DFT-r2SCAN predicts that Sc$_3$SiTe$_2$ in No. 12 has a bulk modulus K of 70 GPa.

DFT-r2SCAN predicts that Mg$_2$Zr$_6$CN$_7$ in No. 225 has a bulk modulus K of 240 GPa.

r2SCAN+rVV10 predicts that the cesium potassium arsenide CsKAs in No. 166 has a bulk modulus K of 19 GPa.

DFT-r2SCAN predicts that LiScGe in P-62m has a bulk modulus K of 70 GPa.

DFT-r2SCAN predicts that SrMg$_3$GeN$_4$ in No. 84 has a bulk modulus K of 121 GPa.

DFT-r2SCAN predicts that the strontium nickel hydride SrNiH$_3$ in No. 194 has a bulk modulus K of 79 GPa.

DFT-r2SCAN gives Sc$_4$As$_3$Te in No. 65 a bulk modulus K of 86 GPa.

DFT-r2SCAN gives Nb$_6$GeSb in No. 200 a bulk modulus K of 182 GPa.

r2SCAN+rVV10 gives RaTe in Fm-3m a bulk modulus K of 30 GPa.

DFT-r2SCAN gives SbB$_3$O$_6$ in No. 5 a bulk modulus K of 59 GPa.

DFT-r2SCAN gives the zirconium ruthenium silicide ZrRuSi in No. 189 a bulk modulus K of 203 GPa.

r2SCAN+rVV10 predicts that MgZnSi$_2$P$_4$ in No. 4 has a bulk modulus K of 87 GPa.